I41/amd ZrSiO4(100) on P212121 KAs(010) was studied in r2SCAN+rVV10 with HSE06 band edges, where its valence offset (film less substrate) equals -5.77 eV and its conduction offset (film less substrate) equals -0.626 eV. a film of face-centered cubic Pt (111) on rhombohedral Y₆WO₁₂ (10-11) was studied in r2SCAN+rVV10 (remark: this method failed a lab check: work of separation), where its work of separation equals 1.53 J/m². a film of hexagonal ZnO (10-10) on zircon-type CaCrO₄ (110) was studied in r2SCAN+rVV10, where its work of separation equals 0.701 J/m², its shortest distance across equals 2.00 Å and its interface dipole equals 0.0882 eV. Within r2SCAN+rVV10, bilayer RhNiTe4 is found to have a normal stiffness of 93.5 GPa/nm, a shear stiffness of 21.2 GPa/nm and a gap between the layers' outermost nuclei of 2.64 Å. R-3m Bi2Te3(0001) on C2/m AlNbO4(20-1) was studied in r2SCAN+rVV10, where its work of separation equals 0.252 J/m², its shortest distance across equals 3.07 Å and its interface dipole equals -0.502 eV. Within r2SCAN+rVV10 with HSE06 band edges, a film of body-centered cubic Nb (110) on rhombohedral NaLuS₂ (10-14) (remark: this method failed a lab check: a barrier's change between two metals on one substrate) is found to have an electron barrier of 0.424 eV and a hole barrier of 2.82 eV. Within DFT (r2SCAN), Zr₂Fe₃Ga [No. 194] is found to have a shear modulus of 76 GPa and a Young's modulus of 192 GPa. Within r2SCAN+rVV10, a film of hexagonal Co (10-11) on rhombohedral Bi (01-12) is found to have a work of separation of 2.14 J/m², a shortest distance across of 2.67 Å and a contact potential of 0.903 eV. the rhombohedral BaSnF₆ (11-20)/trigonal ZrS₂ (0001) heterointerface was studied in r2SCAN+rVV10 with HSE06 band edges, where its valence offset (film less substrate) equals -4.09 eV and its conduction offset (film less substrate) equals 1.99 eV. the half-Heusler NbFeSb (100)/cubic GaAs (100) heterointerface, fit 2 was studied in r2SCAN+rVV10 with HSE06 band edges, where its valence offset (film less substrate) equals -0.112 eV and its conduction offset (film less substrate) equals -0.162 eV. TiAl (101)/Sr-terminated SrHfO₃ (010) (orthorhombic perovskite structure) was studied in r2SCAN+rVV10 (remark: this method failed a lab check: a work of adhesion's change between two substrates), where its work of separation equals 1.16 J/m², its work of adhesion (at most twice the metal's surface energy) equals 1.16 J/m² and its contact angle equals 116 degrees. a bilayer with BiI₃ on top of MoSe₂ was studied in HSE06 with r2SCAN's spin-orbit shift, where its theoretical lower sheet's gap equals 1.79 eV and its theoretical upper sheet's gap equals 2.16 eV.